First-principles data

| formula | space group | system | functional | remark | result |
|---|---|---|---|---|---|
| Ba2Pt6AlP | R-3m | (11-20) surface, 13.1 Å film | SOGGA | - | density of states within about 0.2 eV of the Fermi level 0.465 states/eV per atom |
| PtGaGe | F-43m | - | optB86b-vdW | - | density of states within about 0.2 eV of the Fermi level 0.332 states/eV per atom; mean Fermi velocity 9.124 10⁵ m/s |
| VAu3 | P63/mmc, #194 | - | LDA | not the ground state | density of states within about 0.2 eV of the Fermi level 1.081 states/eV per atom; spin polarisation near the Fermi level 49.63 %; largest spin moment on one atom 1.876 μB |
| Hf4SnC2Se | P-6m2, #187 | (11-20)-oriented surface, 6.7 Å film | r²SCAN | - | density of states within about 0.2 eV of the Fermi level 0.508 states/eV per atom |
| Ba5Ca | P-62m, #189 | (10-10)-oriented surface, 6.4 Å film | HSE | doubtful: the cells may differ in a second way, such as a distortion that only some of them made, so their differences needn't come from the stated change | density of states within about 0.2 eV of the Fermi level 1.423 states/eV per atom |
| Ni3GeSe4 | I-42m, #121 | (100)-oriented surface, 5.4 Å film | GGA-PBEsol | - | density of states within about 0.2 eV of the Fermi level 0.679 states/eV per atom |
| FeCo4Ni3 | R3m, #160 | (11-20)-oriented surface, 3.7 Å film | GGA-PBEsol | doubtful | density of states within about 0.2 eV of the Fermi level 1.476 states/eV per atom; spin polarisation near the Fermi level -69.43 % |
| MgYAu4Zn2 | R-3m, #166 | (11-20)-oriented surface, 4.5 Å film | r²SCAN | doubtful | density of states within about 0.2 eV of the Fermi level 0.485 states/eV per atom |
| TaMo3Se8 | Pm | sheet, 2 layers | r²SCAN+rVV10 | - | density of states within about 0.2 eV of the Fermi level 0.341 states/eV per atom |
| MoRu2Ni | - | (100) film, about 8 Å thick ({11-20} on the underlying hexagonal axes) | HSEsol | - | density of states within about 0.2 eV of the Fermi level 0.732 states/eV per atom |
| SrMg2Rh | R3m, #160 | - | HSE | - | density of states within about 0.2 eV of the Fermi level 0.387 states/eV per atom; mean Fermi velocity 6.580 10⁵ m/s |
| CuNb2Se6 | C2/m, #12 | ultrathin sheet, 2 layers | r²SCAN+D3(BJ) | - | density of states within about 0.2 eV of the Fermi level 0.382 states/eV per atom |
| ScRuPtSn | I-4m2, #119 | (100)-oriented surface, 8.6 Å film | r²SCAN | - | density of states within about 0.2 eV of the Fermi level 0.441 states/eV per atom |
| Ni6GeTe2 | I4mm, #107 | - | HSE | - | density of states within about 0.2 eV of the Fermi level 0.414 states/eV per atom |
| Mg2TiAu3 | P4/mmm, #123 | - | vdW-DF-C09 | - | density of states within about 0.2 eV of the Fermi level 0.527 states/eV per atom; spin polarisation near the Fermi level 14.73 %; largest spin moment on one atom 0.765 μB |
| Cu2Sb3 | R-3c, #167 | (10-11)-oriented surface, 5.6 Å film | GGA-PBEsol | doubtful | density of states within about 0.2 eV of the Fermi level 0.307 states/eV per atom |